First-principles data

Compound  System  Method  Remark  log10 of the ZPE-corrected reverse rate constant in s⁻¹ at 125 °C  log10 of the ZPE-corrected reverse rate constant in s⁻¹ at 400 °C
O vacancy near the interface of SiO$_{2}$ with the polar basal-plane faces of 4H-SiC, model 4  5.1 Å into the amorphous SiO2 from interface 1, the Si face, (0001), of 4H-SiC against SiO2, total charge 0, reaction: Si-Si + a free H atom → Si• + H-Si, or a bridge of H  r2SCAN + transition-state theory with a kT/h prefactor  one path at one site in one model; may include a change elsewhere in the stack; not checked against measurements  -14.7  -3.2
threefold-coordinated As with a dangling bond, bonded to one As, one Ga and one In, near the interface of Al$_{2}$O$_{3}$ on the As-terminated In$_{0.5}$Ga$_{0.5}$As(001) surface  1.4 Å into the In0.5Ga0.5As from interface 2, the lower As-terminated (001) face of In0.5Ga0.5As against Al2O3, total charge 0, reaction: As-H + H′2 → As-H′ + HH′  r2SCAN+rVV10 + transition-state theory with a kT/h prefactor  one path at one site in one model; an end point may not be fully relaxed; more than one step, with one saddle converged; not checked against measurements  4.5  8.2
N vacancy near the interface of pseudomorphic Al$_{0.25}$Ga$_{0.75}$N on GaN(0001)  0.9 Å into the GaN from interface 2, the N face, (000-1), of GaN against Al0.25Ga0.75N, total charge +1, reaction: the N vacancy + H2 → 2 H on its cations  HSE06 + transition-state theory with a kT/h prefactor  one path at one site in one model; the H2 is bound to the site; not checked against measurements  -9.7  -0.2
near-interface Si dangling bond with one Si–Si and two Si–O back bonds in a stack of SiO$_{2}$ on Si$_{0.75}$Ge$_{0.25}$(110) coherently strained to Si  1.4 Å into the amorphous SiO2 from interface 1, total charge 0, reaction: Si-F + H2O → Si-OH + HF  RPBE + transition-state theory with a kT/h prefactor  one path at one site in one model; an end point may not be fully relaxed; more than one step, with one saddle converged; not checked against measurements  2.0  6.7
a Ge dangling bond (backed by three Ge) near the interface of GeO2 on Ge(001)  1.5 Å into the Ge from interface 2, total charge 0, reaction: Ge-H + H2O → Ge-OH + H2  r2SCAN + transition-state theory with a kT/h prefactor  one path at one site in one model; the products have a lower arrangement; not checked against measurements  -5.8  2.1
Si_2O≡Si dangling bond near the Si(001)/HfO$_{2}$ interface  0.4 Å into the Si from interface 1, the upper (001) face of Si against HfO2, total charge 0, reaction: Si• + NH3 → Si-NH2 + H  LC-ωPBE + transition-state theory with a kT/h prefactor  one path at one site in one model; the bonds that change differ from those named; the released atom ends up bonded, not free; the products have a lower arrangement; not checked against measurements  6.8  9.5
O vacancy close to the Ge(001)/SiO$_{2}$ interface  0.5 Å into the amorphous SiO2 from interface 1, total charge +1, reaction: Si-H-Ge → Si-Ge + H on a nearby anion  r2SCAN + transition-state theory with a kT/h prefactor  one path at one site in one model; the products have a lower arrangement; not checked against measurements  -7.5  1.1
In DB (neighbors: 2 P, 1 O) near the Al$_{2}$O$_{3}$/InP(001) interface (In-terminated InP)  0.4 Å into the InP from interface 2, the lower cation-terminated (001) face of InP against Al2O3, total charge 0, reaction: In• + NH3 → In-NH2 + H  HISS + transition-state theory with a kT/h prefactor  one path at one site in one model; the released atom ends up bonded, not free; not checked against measurements  2.0  6.7
nitrogen vacancy (V_N) in the vicinity of the HfO$_{2}$/GaN(0001) interface  0.9 Å into the GaN from interface 2, the N face, (000-1), of GaN against HfO2, total charge +2, reaction: H in the N vacancy → the vacancy + H on a nearby anion  HSE06 + transition-state theory with a kT/h prefactor  one path at one site in one model; the products have a lower arrangement; not checked against measurements  0.5  5.8
a Si dangling bond (backed by two Si and one O) near the interface of Al2O3 on Si(001)  0.6 Å into the Si from interface 2, the lower (001) face of Si against Al2O3, total charge 0, reaction: Si• + HCl → Si-Cl + H  HSE06 + transition-state theory with a kT/h prefactor  one path at one site in one model; the released atom ends up bonded, not free; an end point may not be fully relaxed; more than one step, with one saddle converged; not checked against measurements  -3.4  3.5
Si_2O≡Si dangling bond near the Si(001)/SiO$_{2}$ interface  1.2 Å into the Si from interface 1, total charge +1, reaction: Si-H + H on an anion → bare Si + H2  r2SCAN + transition-state theory with a kT/h prefactor  one path at one site in one model; the same calculation in HSE06 missed its lab check  5.5  8.8
O-vacancy center near the dielectric/semiconductor interface of HfO$_{2}$/SiO$_{2}$/s-Si$_{0.75}$Ge$_{0.25}$(001) (strained to Si)  0.7 Å into the amorphous SiO2 from interface 1, the upper (001) face of Si0.75Ge0.25 against SiO2, total charge 0, reaction: Si-Si + HF → Si-F + H-Si  r2SCAN+rVV10 + transition-state theory with a kT/h prefactor  one path at one site in one model; the products have a lower arrangement; not checked against measurements  -20.2  -6.5
•N=Si2 center near the interface of Si$_{3}$N$_{4}$ on Si(001)  3.0 Å into the amorphous Si3N4 from interface 1, total charge 0, reaction: N-H + H′2 → N-H′ + HH′  HSE06 + transition-state theory with a kT/h prefactor  one path at one site in one model; the products have a lower arrangement; not checked against measurements  -7.0  1.4
SiO2 on Si0.5Ge0.5(001) strained to Si  Si dangling bond (backed by two Si and one Ge, a centre of the Pb family) near the interface, 0.9 Å into the Si0.5Ge0.5 from interface 1, total charge 0, reaction: Si• + HCl → Si-Cl + H  r2SCAN + transition-state theory with a kT/h prefactor  one path at one site in one model; a route with other bond changes is lower; the released atom ends up bonded, not free; the products have a lower arrangement; not checked against measurements  2.1  6.8
unsaturated Si bond on an Si atom bonded to one Ge, one O and one Si near the interface of HfO$_{2}$/SiO$_{2}$ on Si$_{0.5}$Ge$_{0.5}$(001) with the in-plane lattice constant of Si  0.7 Å into the Si0.5Ge0.5 from interface 1, the upper (001) face of Si0.5Ge0.5 against SiO2, total charge 0, reaction: Si• + NH3 → Si-NH2 + H  HSE06 + transition-state theory with a kT/h prefactor  one path at one site in one model; the released atom ends up bonded, not free; more than one step, with one saddle converged; not checked against measurements  -3.9  3.2